DFT results

[r²SCAN+rVV10] ScCuCs2Cl6 [Fm-3m, No. 225]: Cl 3p-band center vs. VBM (occupied states) = -3.62 eV
[r²SCAN shifted to the HSE06 gap] AlZnLa3S7 [P63, No. 173]: index of refraction at 589 nm for light polarized perpendicular to the c-axis = 2.60, index of refraction along c at a wavelength of 589 nm = 2.49
[r²SCAN] Ir4MgLa2As3 [P-4m2, No. 115]: As 4s PDOS per atom integrated over occupied states = 1.5, centroid of the occupied As 4s PDOS (EF = 0) = -12.36 eV, As 4p PDOS per atom integrated over occupied states = 3.5, centroid of the occupied As 4p PDOS (EF = 0) = -4.91 eV
[r²SCAN] MnFe6Ge [P-6m2]: net magnetic moment μ = 1.29 μ_B/atom
[r²SCAN] Al3PdSc3Si2 [P-62m, No. 189]: absorption cross section per unit volume of a small sphere in water from 400 to 700 nm = 12 μm²/μm³, absorption cross section per unit volume of a small sphere in water from 700 to 1350 nm = 4.5 μm²/μm³
[r²SCAN+rVV10] CrGa2Te4 [P-3m1, No. 164]: real part of the dielectric function at 633 nm = 8.5, imaginary permittivity ε″ at 633 nm = 5.3
[HSE06] Ba2ZnF6 [I4/mmm]: theoretical band gap = 7.34 eV
[r²SCAN] CoZr2Hf [Cmcm, No. 63]: average volume per atom = 19.6 Å3/atom
[r²SCAN] NpPtPbO6 [P-31c, No. 163]: spacing between the uppermost valence band and the next one of like spin = 0.14 eV
[r²SCAN] AlZr2Mg [P4/mmm, No. 123]: absorption cross section per unit volume of a small sphere in water from 400 to 700 nm = 14 μm²/μm³, absorption cross section per unit volume of a small sphere in water from 700 to 1350 nm = 5.0 μm²/μm³
[r²SCAN] SrPdS2O8 [R-3, No. 148]: Bader volume averaged over Sr sites = 16.9 Å³, Bader volume averaged over Pd sites = 14.4 Å³, Bader volume averaged over S sites = 3.5 Å³, Bader volume averaged over O sites = 13.6 Å³
[r²SCAN+U] MgCrP2O7 [P-1]: Bader volume averaged over Mg sites = 5.3 Å³, Bader volume averaged over Cr sites = 11.9 Å³, Bader volume averaged over P sites = 2.8 Å³, Bader volume averaged over O sites = 15.2 Å³
[HSE06] Na3MnSiO7C [P21/m, No. 11]: size of the largest magnetic moment inside any manganese atomic sphere = 3.29 μB
[HSE06] TcLi4H6 [C2/c, No. 15]: size of the largest magnetic moment inside any technetium atomic sphere = 0.43 μB
[r²SCAN] Pt5RhV2 [Amm2, No. 38]: Curie-Weiss temperature θCW = 219 K
[r²SCAN] Al2AuNi3 [P4/mmm, No. 123]: average volume per atom = 12.4 Å3/atom